bare Si(111), with adatoms and rest atoms (2×2), surface Si atom (bonded to 5 Si; 2.3 Å below the adsorbate-free surface's top heavy atom) beside reacted AlMe3 (split into C2H6Al (on Si) and CH3 (on Si)), coverage 0.65 per nm² / PBEsol ΔSCF on r2SCAN+rVV10 geometries (remark: its lab check passed, but had no case like this; the real surface's full reconstruction is left out; other products may be lower) / BE(Si 2p3/2) relative to E_vac of the surface prior to adsorption (single-line experimental calibration): 104.19 eV / Si 2p3/2 relative binding energy (substrate line set to zero): -0.04 eV
W(110) (clean surface), Si atom (bonded to 3 Cl and Si; one of 2 alike) of intact adsorbed Si2Cl6, coverage 0.88 × 10¹⁴ cm⁻² / PBEsol ΔSCF on r2SCAN+rVV10 geometries (remark: its lab check passed, but had no case like this; at best metastable, as a reacted form is lower) / Si 2p3/2 core-level binding energy (CLBE, Fermi-level reference, aligned to one measured peak): 102.41 eV
bare NiSi(010), in the setting Pnma, whose b is the shortest axis, Si atom (bonded to 2 H and 2 N, and to 2 Ni of the surface) of intact adsorbed SiH2(NHtBu)2, coverage 0.44 per nm² / PBEsol ΔSCF on r2SCAN+rVV10 geometries (remark: its lab check passed, but had no case like this; the thin slab distorts; the surface is metastable, as it has a lower form) / Si 2p3/2 core-level binding energy (CLBE, Fermi-level reference, aligned to one measured peak): 101.16 eV / Si 2p3/2 relative binding energy (substrate line set to zero): 1.40 eV
bare α-quartz SiO2(0001), closed by siloxane bridges, surface Si atom (bonded to 3 O, and to N of the adsorbate; 0.5 Å below the adsorbate-free surface's top heavy atom) beside the adsorbed product of the step Hf(NEtMe)4 → Hf(NEtMe)3* + NEtMe*, coverage 0.70 × 10¹⁴ cm⁻² / PBEsol ΔSCF on r2SCAN+rVV10 geometries (remark: its lab check passed, but had no case like this; the product may have lower forms; less sure, as electrons probably drifted into a level that the hole pulls down) / BE(Si 2p3/2) relative to E_vac of the surface prior to adsorption (single-line experimental calibration): 109.01 eV / Si 2p3/2 relative binding energy (substrate line set to zero): 0.28 eV
bare β-Si3N4(0001), Si atom (in Cl2HSi; bonded to H and 2 Cl, and to N of the surface) of reacted SiHCl3 (split into Cl2HSi (on N and Si) and Cl (on Si)), coverage 0.67 per nm² / r2SCAN ΔSCF on r2SCAN+rVV10 geometries (remark: its lab check passed, but had no case like this; the surface is metastable, as it has a lower form; other products may be lower) / BE(Si 2p3/2) relative to E_vac of the surface prior to adsorption (single-line experimental calibration): 108.40 eV / Si 2p3/2 relative binding energy (substrate line set to zero): 1.59 eV / Si 2p3/2 CLS in the initial-state approximation, relative to the substrate peak: 1.45 eV / final-state relaxation term in BE(Si 2p3/2) − BE(substrate Si 2p3/2): 0.14 eV
bare C54-TiSi2(001), surface Si atom (bonded to 2 Si and 4 Ti, and to Si of the adsorbate; 0.1 Å above the adsorbate-free surface's top heavy atom; one of 2 alike) beside intact adsorbed SiH3, coverage 0.64 per nm² / PBEsol ΔSCF on r2SCAN+rVV10 geometries (remark: its lab check passed, but had no case like this; the thin slab distorts; the surface is metastable, as it has a lower form) / Si 2p3/2 core-level binding energy (CLBE, Fermi-level reference, aligned to one measured peak): 99.37 eV / Si 2p3/2 relative binding energy (substrate line set to zero): 0.21 eV
buckled-dimer Si0.5Ge0.5(100)p(2×2) surface without adsorbates, surface Si atom (bonded to 2 Si and Ge, and to O of the adsorbate; 0.7 Å below the adsorbate-free surface's top heavy atom) beside intact adsorbed EtOH, coverage 0.82 × 10¹⁴ cm⁻² / PBEsol ΔSCF on r2SCAN+rVV10 geometries (remark: one random arrangement of the alloy) / BE(Si 2p3/2) relative to E_vac of the surface prior to adsorption (single-line experimental calibration): 105.05 eV / Si 2p3/2 relative binding energy (substrate line set to zero): 0.76 eV
CoSi2(111) (bare, Si-Co-Si termination), surface Si atom (bonded to 3 Co and 2 Si, and to Cl and W of the adsorbate; 0.1 Å below the adsorbate-free surface's top heavy atom) beside intact adsorbed WOCl4, coverage 0.91 × 10¹⁴ cm⁻² / PBEsol ΔSCF on r2SCAN+rVV10 geometries (remark: its lab check passed, but had no case like this; partly dissociated, with a bond stretched by over 18%; at best metastable, as a reacted form is lower) / Si 2p3/2 core-level binding energy (CLBE, Fermi-level reference, aligned to one measured peak): 99.41 eV / Si 2p3/2 relative binding energy (substrate line set to zero): -0.16 eV
bare Al(111), Si atom (in SiH3; bonded to 3 H, and to Al of the surface) of the adsorbed product of the step SiH3(NiPr2) → SiH3* + NiPr2*, coverage 0.91 per nm² / RPBE ΔSCF on r2SCAN+rVV10 geometries (remark: its lab check passed, but had no case like this; the product may have lower forms) / Si 2p3/2 core-level binding energy (CLBE, Fermi-level reference, aligned to one measured peak): 99.44 eV
bare Au(111), Si atom (in C3H9Si; bonded to 3 C, and to Au of the surface) of the adsorbed product of the step SiMe3(NMe2) → SiMe3* + NMe2*, coverage 0.86 per nm² / RPBE ΔSCF on r2SCAN+rVV10 geometries (remark: its lab check passed, but had no case like this; the real surface's full reconstruction is left out; the product may have lower forms) / Si 2p3/2 core-level binding energy (CLBE, Fermi-level reference, aligned to one measured peak): 99.43 eV
Ru(0001)-(2×2) with 0.25 ML of O in hcp sites, Si atom (in a molecule with no bond to the surface; bonded to O and 3 C) of intact adsorbed SiMe3(OMe), coverage 0.99 × 10¹⁴ cm⁻² / RPBE ΔSCF on r2SCAN+rVV10 geometries (remark: its lab check passed, but had no case like this; the hole is probably overscreened in this small cell) / Si 2p3/2 core-level binding energy (CLBE, Fermi-level reference, aligned to one measured peak): 100.98 eV
HfO2(-111) (monoclinic, fluorinated, F coverage 18.3 nm⁻²), Si atom (bonded to H and 3 N) of intact adsorbed SiH(NMe2)3, coverage 0.76 × 10¹⁴ cm⁻² / PBEsol ΔSCF on r2SCAN+rVV10 geometries (remark: its lab check passed, but had no case like this; the surface is metastable, as it has a lower form; a bond of the surface opens) / BE(Si 2p3/2) relative to E_vac of the surface prior to adsorption (single-line experimental calibration): 108.98 eV
bare, unpassivated (10-10) AlN, Si atom (in H7NSi3; bonded to 3 H and N) of reacted trisilylamine (split into H7NSi3 (on N) and 2 × H (on Al)), coverage 1.08 × 10¹⁴ cm⁻² / PBEsol ΔSCF on r2SCAN+rVV10 geometries (remark: its lab check passed, but had no case like this; other products may be lower) / BE(Si 2p3/2) relative to E_vac of the surface prior to adsorption (single-line experimental calibration): 106.26 eV
hydroxylated (0001) slab of wurtzite ZnO (bridging OH: 5.6 nm⁻²), Si atom (bonded to 2 H and 2 Cl, and to O of the surface) of intact adsorbed SiH2Cl2, coverage 0.92 × 10¹⁴ cm⁻² / r2SCAN ΔSCF on r2SCAN+rVV10 geometries (remark: its lab check passed, but had no case like this; the slab has an unscreened polarization field; the slab's own field lowers the top's lines by roughly 0.2 eV against the substrate's; at best metastable, as a reacted form is lower; a bond of the surface opens) / BE(Si 2p3/2) relative to E_vac of the surface prior to adsorption (single-line experimental calibration): 105.31 eV
unterminated 4H-SiC(11-20) surface, surface Si atom (bonded to 3 C, and to C of the adsorbate; 0.1 Å above the adsorbate-free surface's top heavy atom) beside reacted SiMe3Cl (split into C2H6ClSi (on C and Si) and CH3 (on Si)), coverage 0.93 × 10¹⁴ cm⁻² / HSE06 ΔSCF on r2SCAN+rVV10 geometries (remark: its lab check passed, but had no case like this; other products may be lower) / BE(Si 2p3/2) relative to E_vac of the surface prior to adsorption (single-line experimental calibration): 105.41 eV / Si 2p3/2 relative binding energy (substrate line set to zero): -0.15 eV
clean amorphous Al2O3 surface, Si atom (in ClH2Si; bonded to 2 H and Cl, and to O of the surface) of reacted SiH2Cl2 (split into ClH2Si (on O) and Cl (on Al)), coverage 0.90 × 10¹⁴ cm⁻² / HSE06 ΔSCF on r2SCAN+rVV10 geometries (remark: its lab check passed, but had no case like this; one small patch, and a learned potential made the glass; other products may be lower) / BE(Si 2p3/2) relative to E_vac of the surface prior to adsorption (single-line experimental calibration): 108.20 eV
a-Si2N2O terminated by NH2 (1.7 nm⁻²), OH (3.4 nm⁻²) and NH (3.4 nm⁻²), surface Si atom (bonded to O and 3 N, and to O of the adsorbate; 1.9 Å below the adsorbate-free surface's top heavy atom) beside intact adsorbed acetone, coverage 0.85 × 10¹⁴ cm⁻² / r2SCAN ΔSCF on r2SCAN+rVV10 geometries (remark: its lab check passed, but had no case like this; one small patch, and a learned potential made the glass; the surface is metastable, as it has a lower form) / BE(Si 2p3/2) relative to E_vac of the surface prior to adsorption (single-line experimental calibration): 107.35 eV / Si 2p3/2 relative binding energy (substrate line set to zero): 0.69 eV / Si 2p3/2 CLS in the initial-state approximation, relative to the substrate peak: 0.77 eV / final-state relaxation term in BE(Si 2p3/2) − BE(substrate Si 2p3/2): -0.08 eV
bare, unpassivated (111) Cu2O, Si atom (in C3H7Cl2Si; bonded to C and 2 Cl, and to O of the surface) of reacted Si(nPr)Cl3 (split into C3H7Cl2Si (on Cu and O) and Cl (on Cu)), coverage 0.81 × 10¹⁴ cm⁻² / r2SCAN ΔSCF on r2SCAN+rVV10 geometries (remark: its lab check passed, but had no case like this; another termination may be more stable; the surface is metastable, as it has a lower form; includes a rearrangement of the slab; other products may be lower; less sure, as electrons probably drifted into a level that the hole pulls down) / BE(Si 2p3/2) relative to E_vac of the surface prior to adsorption (single-line experimental calibration): 107.84 eV
Mo(110) (clean surface), Si atom (in C8H20N2Si; bonded to H and 2 N, and to 2 Mo of the surface) of reacted SiH2(NEt2)2 (split into C8H21N2Si (on Mo) and H (on Mo)), coverage 0.65 × 10¹⁴ cm⁻² / RPBE ΔSCF on r2SCAN+rVV10 geometries (remark: its lab check passed, but had no case like this; other products may be lower) / Si 2p3/2 core-level binding energy (CLBE, Fermi-level reference, aligned to one measured peak): 100.58 eV
θ-TaN(0001), with a full layer of NH in the places of the next N, Si atom (in C3H9Si; bonded to 3 C, and to N of the surface) of the adsorbed product of the step N-H* + SiMe3(NMe2) → N-SiMe3* + HNMe2, coverage 1.12 × 10¹⁴ cm⁻² / PBEsol ΔSCF on r2SCAN+rVV10 geometries (remark: its lab check passed, but had no case like this; an idealized termination; the program warned about the relaxation's electronic state; the slab is probably too thin, so it may be 0.4 eV off; the product may have lower forms; the hole is probably overscreened in this small cell) / Si 2p3/2 core-level binding energy (CLBE, Fermi-level reference, aligned to one measured peak): 100.51 eV
hydroxylated monoclinic ZrO2(-111), with 4.5 bridging OH per nm², Si atom (bonded to 2 H and 2 N, and to O of the surface) of intact adsorbed SiH2(NEt2)2, coverage 0.75 per nm² / PBEsol ΔSCF on r2SCAN+rVV10 geometries (remark: its lab check passed, but had no case like this; a bond of the surface opens) / BE(Si 2p3/2) relative to E_vac of the surface prior to adsorption (single-line experimental calibration): 105.62 eV
Rh(111) (clean surface), Si atom (bonded to C and 3 Cl) of intact adsorbed SiMeCl3, coverage 1.01 × 10¹⁴ cm⁻² / PBEsol ΔSCF on r2SCAN+rVV10 geometries (remark: its lab check passed, but had no case like this; at best metastable, as a reacted form is lower) / Si 2p3/2 core-level binding energy (CLBE, Fermi-level reference, aligned to one measured peak): 102.56 eV
Ir(111) (clean surface), Si atom (in C8H20N2Si; bonded to 2 N, and to 2 Ir of the surface) of reacted SiH2(NEt2)2 (split into C8H20N2Si (on Ir) and 2 × H (on Ir)), coverage 0.63 × 10¹⁴ cm⁻² / RPBE ΔSCF on r2SCAN+rVV10 geometries (remark: its lab check passed, but had no case like this; other products may be lower) / Si 2p3/2 core-level binding energy (CLBE, Fermi-level reference, aligned to one measured peak): 100.30 eV
bare (101) surface of anatase TiO2, Si atom (in SiH2; bonded to 2 H, and to 2 O of the surface) of the adsorbed product of the step SiH3* → SiH2* + H* (earlier: SiH3(NiPr2) dissociates at its bond to NiPr2), coverage 0.86 × 10¹⁴ cm⁻² / r2SCAN ΔSCF on r2SCAN+rVV10 geometries (remark: its lab check passed, but had no case like this; the product may have lower forms) / BE(Si 2p3/2) relative to E_vac of the surface prior to adsorption (single-line experimental calibration): 107.00 eV